First-principles data

monoclinic Bi3CuO6 (110) (space group No. 10), outermost layer O, subsurface O and BiO / r²SCAN / surface energy: 0.4 J/m²
Mg2HgZnSe4 (space group I-42m), interstitial H / r2SCAN+rVV10 with HSE06 band edges / charge-state transition level (1+/1-) referenced to the VBM: 1.75 eV / charge-state transition level (1+/1-) under the CBM: 0.38 eV
(LuxBi1−x)2Ru2O7 (x = 0.25) (space group No. 227), random mixed crystal / r²SCAN / enthalpy of formation: -1.5 eV/atom
monoclinic K2AgAs3Se6 (space group No. 14), selenium interstitial / r2SCAN+rVV10 with HSE06 band edges (remark: further charges may be stable) / number of unpaired electrons (q = +2): 0.00 / number of unpaired electrons (q = +1): 1 / number of unpaired electrons (q = 0): 0.00 / number of unpaired electrons (q = -2): 0.00
orthorhombic tin tetraborate (space group No. 31), oxygen interstitial / r2SCAN with HSE06 band edges (remark: further charges may be stable) / number of unpaired electrons (q = +1): 1 / number of unpaired electrons (q = 0): 0.00 / number of unpaired electrons (q = -2): 0.00
orthorhombic Mg8B5N10I (space group No. 74), beryllium at the boron position, lattice site 8h, frac. coords 0 0.11 0.1, in the growth limit where the defect forms most readily / r2SCAN with HSE06 band edges (remark: further charges may be stable) / defect formation energy of the 0 charge state for E_F at the valence band edge: 2.62 eV / defect formation energy of the -1 charge state for E_F at the valence band edge: 4.11 eV
MgZnO2 (space group R-3m), (10-17) surface, ending in half a plane of Zn over O, from the bulk band edges / r²SCAN / ionization energy: 5.3 eV
wurtzite aluminum nitride, complex of gallium at the aluminum position and lithium at the aluminum position / r²SCAN / charge-state transition level (1+/0) referenced to the VBM: 0.05 eV / charge-state transition level (0/1-) referenced to the VBM: 0.68 eV / charge-state transition level (1-/2-) referenced to the VBM: 1.36 eV